At the DD-PBE0 on HSE06 geometries level, a nearest-neighbor N_C–O_C pair in cubic diamond (carbon) (charge 0, spin 1/2, about Cs symmetry, nucleus: C with 4 C at 1.53 to 1.55 Å, 2.33 Å from the atom with the most spin) shows a ¹³C Fermi contact term a of 29.0 MHz, a b(¹³C) (where A∥ = a + 2b) of 2.96 MHz and an integrated spin magnetization in the atom's Voronoi volume of 0.026 electrons.
At the DD-PBE0 on HSE06 geometries level, a nearest-neighbor C_Si–Mg_Si pair in 4H-silicon carbide (4H polytype, charge -1, spin 1/2, on the quasi-cubic site of Si and the quasi-cubic site of Si, about C1 symmetry, nucleus: C with 1 C at 1.57 Å, 2 Si at 1.92 to 1.93 Å and 1 Mg at 2.26 Å, with the most spin) shows a ¹³C Fermi contact term a of 62.1 MHz, a b(¹³C) (where A∥ = a + 2b) of 55.5 MHz and an integrated spin magnetization in the atom's Voronoi volume of 0.579 electrons.